Computed values

K2LiBi (space group #63); r2SCAN; bulk modulus: 14 GPa
CrAg3 (space group #139); PBEsol; bulk modulus: 116 GPa
Ti6ZnSn (space group #123); PET-MAD-S 1.6 (machine-learned potential); bulk modulus: 94 GPa
Sc5Sb4Se (space group #87), using the Sc5Sb4Te cell parameters; r2SCAN; bulk modulus: 62 GPa
C6H8N3O5Re (space group #2); r2SCAN+D3(BJ); bulk modulus: 14 GPa
Ta3CuAu2Zn6 (space group #65); PBEsol; bulk modulus: 157 GPa
Mg5CoS6 (space group #12); PET-OMat-S (machine-learned potential); bulk modulus: 69 GPa
ordered SnSe0.5Te0.5 (space group #8); rev-vdW-DF2; bulk modulus: 28 GPa
Ru2Ni (space group Cmcm); PBEsol; bulk modulus: 302 GPa
WSTe (space group P2/m); rVV10; bulk modulus: 47 GPa
TiRuRhAl (space group F-43m); r2SCAN; bulk modulus: 227 GPa
ordered ZnHf0.5Zr0.5N2 (space group #10); HISS+SOC; bulk modulus: 219 GPa
RbInAs (space group #12); r2SCAN; bulk modulus: 25 GPa
FrNa2Ag3Sb2 (space group #166); PBEsol; bulk modulus: 14 GPa
Sr3Cd2SnGe (space group C2/c); PET-OMat-S (machine-learned potential); bulk modulus: 30 GPa
LiIn2S3I (space group Cm); PET-OMAD-S (machine-learned potential); bulk modulus: 24 GPa